First-principles data

hexagonal Nb₄Ni₃ (P6/mmm), lattice parameters set to Nb₄Au₃ values | DFT-PBEsol | bulk modulus 79 GPa
rhombohedral InGa₆Sb₅As₂ (R3m) | MACE-MPA-0 (machine-learned potential) | bulk modulus 49 GPa
vacancy-ordered double perovskite cesium hexachlorostannate(IV) | DFT-PBEsol | bulk modulus 12 GPa
monoclinic C₆F₄S₄ (P2₁/c) | PET-MAD-S 1.6+D3(BJ) (machine-learned potential) | bulk modulus 10 GPa